zircon-type lutetium orthovanadate (I4_1/amd, #141) by PBE → magnetic moment 0.00 μB/atom
Ba4Ti2O5Cl4 (P4/mmm, #123) by r2SCAN+U → E_form -3.02 eV/atom
CdNi2O3 (P-3m1, #164) by r2SCAN+U → theoretical density 7.42 g/cm3, energy above the convex hull of competing phases 58 meV atom⁻¹
MnRh3V2Te3 (Imm2, #44) by the learned potential PET-OMATPES, at its own relaxed structure and not DFT's → mean atomic volume of the MLFF-optimized structure 19.33 Å³/atom, ML-potential energy of formation for structures optimised with the same potential -0.414 eV/atom, MLIP energy above competing phases (MLIP-relaxed structures) 109 meV atom⁻¹
Ba2SrUO6 (R-3, #148) by HSE06 → calculated minimum direct energy gap 4.21 eV
beta-Al2TiO5 (Cmcm) by r2SCAN → bulk modulus 203 GPa
Li4CoRuO6 (C2) by r2SCAN+U → magnetization 0.00 T, energy change from FM to the most stable non-FM ordering -7 meV per magnetic atom
K2PdBi2 (Cmmm, #65) by r2SCAN → cell volume per atom 33.5 Å³/atom
LiAg3Bi2O6 (P6_322, #182) by r2SCAN → calculated band-gap energy 1.51 eV
MnIn2SnP4 (I-4) by r2SCAN → E_form -0.31 eV/atom
Li2AlB (F-43m) by r2SCAN → magnetic moment 0.00 μB/atom
ordered ZrMoI2.5Cl4.5 (P1, #1) by r2SCAN+U → E_form -1.41 eV/atom
NaAgF2 (Fd-3m) by HSE06 → calculated band-gap energy 3.39 eV
LiCo2BS4 (Pmn2_1, #31) by r2SCAN → magnetic moment 0.00 μB/atom
AlSi2O5(OH) (P1, #1), non-spin-polarized by r2SCAN+D4 → calculated minimum direct energy gap 5.28 eV
thorium disilicide (ThSi2) (I4_1/amd, #141) by r2SCAN → magnetic moment 0.00 μB/atom
potassium carbide (K2C2) (Pnma, #62) by r2SCAN → theoretical density 1.78 g/cm3, energy of cohesion 4.08 eV/atom [measured: K2C2 (I41/acd): density 1.62 g/cm³ (X-ray)]
Cs2AgAlC6 (Pmm2, #25) by r2SCAN → magnetic moment 0.00 μB/atom
TlMn2F5 (Imm2, #44) by r2SCAN+U → magnetic moment 0.00 μB/atom
Cr2TiN3 (Immm, #71) by PBE → theoretical density 5.91 g/cm3, energy above the convex hull of competing phases 51 meV atom⁻¹, energy of cohesion 5.76 eV/atom, N(EF) 0.40 per eV per atom
sodium ferrate(V) (Na3FeO4) (C2/c, #15) by r2SCAN+U → cell volume per atom 10.9 Å³/atom
BiO2 (C2/c) by r2SCAN+D3 → theoretical density 9.51 g/cm3, energy above the convex hull of competing phases -9 meV atom⁻¹
Ru3O5F (Pmn21) by PBE → shear modulus G 85 GPa, Young's modulus of elasticity 228 GPa
MgNiO2 (C2/m, #12) by r2SCAN → site magnetic moment (max.) 1.60 μB, magnetization 0.21 T, energy change from FM to the most stable non-FM ordering -129.3 meV per magnetic atom
Sr2LuAlO5 (Ima2, #46) by r2SCAN → E_form -3.34 eV/atom
LiMn2O2F3 (Cmcm) by r2SCAN+U → calculated minimum direct energy gap 1.88 eV
zirconium dichloride (ZrCl2) (Pnma, #62) by HSE06 → calculated minimum direct energy gap 1.03 eV
CsLu(SO4)2 (P-3m1) by r2SCAN → E_form -2.24 eV/atom
CrRuRhSb (F-43m, #216) by r2SCAN → bulk modulus 203 GPa
Na4Li2Sc4S9 (P3m1, #156), non-spin-polarized by r2SCAN → E_form -1.89 eV/atom
Tl2C6S (P-3m1, #164) by r2SCAN+rVV10 → E_form -0.11 eV/atom
TiCrB4 (Pmma, #51) by r2SCAN (remark: the magnetic order is undecided) → site magnetic moment (max.) 1.98 μB, magnetization 0.45 T, abs(P(EF)) 34 %